Computed values

Calculations on an In atom (bonded to 4 O; 3.44 Å from the defect) at an O vacancy holding two H (charge +2; as one H on metal and a hydroxyl; the missing O was bonded to 3 Ga; nearest metals Ga at 1.6 Å, Ga at 2.1 Å, Ga at 2.7 Å, Ga at 2.9 Å and In at 3.4 Å) in amorphous InGaZnO4 (cooled at 3 K/ps) with r2SCAN (remark: such values missed their lab check, which had only other elements; a learned potential made the glass; includes a lasting rearrangement of the glass) yield a ¹¹⁵In quadrupolar coupling constant C_Q of -163 MHz and a quadrupolar asymmetry parameter η_Q of 0.72.